DFT results

crystal & symmetry & method & Stokes shift of Eu²⁺ [eV] \\
\hline
gamma-Ca2SiO4 & Pnma & r2SCAN+U ΔSCF & 0.56 \\